Computed values

formula  method  remark  result
gas-phase reaction InMe2(vinyl) → InMe2 + vinyl  CCSD(T)//PBE0-D3(BJ)  not checked against measurements  bond dissociation enthalpy at 298 K 302.4 kJ/mol
the gas-phase reaction ZnH(OEt) → ZnH + OEt  PBE0-D3(BJ)  not checked against measurements  bond dissociation enthalpy at 298 K 341.9 kJ/mol; reaction entropy at 298 K and 1 bar 153 J/(mol K)
gas-phase reaction WO(NEt2)4 → WO(NEt2)3 + NEt2  r2SCAN-D4//PBE0-D3(BJ)  not checked against measurements  bond dissociation enthalpy at 298 K 235.5 kJ/mol
the gas-phase reaction ReBr6 → ReBr5 + Br  r2SCAN-D4//PBE0-D3(BJ)  spin-orbit coupling is treated only roughly  bond dissociation enthalpy at 298 K 98.5 kJ/mol
gas-phase reaction HfBr(NMe2)3 → Hf(NMe2)3 + Br  CCSD(T)//PBE0-D3(BJ)  not checked against measurements  bond dissociation enthalpy at 298 K 484.8 kJ/mol
the gas-phase reaction HfEt3 → HfEt2 + Et  PBE0-D3(BJ)  not checked against measurements  bond dissociation enthalpy at 298 K 277.8 kJ/mol; reaction entropy at 298 K and 1 bar 174 J/(mol K)
gas-phase reaction LaCl3(SMe2) → LaCl3 + Me2S  r2SCAN-D4//PBE0-D3(BJ)  not checked against measurements  bond dissociation enthalpy at 298 K 98.6 kJ/mol
gas-phase reaction NbOCl3 → NbOCl2 + Cl  ωB97M-V//PBE0-D3(BJ)  not checked against measurements  bond dissociation enthalpy at 298 K 429.8 kJ/mol; Gibbs energy of reaction at 298 K and 1 bar 384 kJ/mol; Gibbs energy of reaction at 500 K and 1 bar 353 kJ/mol; Gibbs energy of reaction at 700 K and 1 bar 323 kJ/mol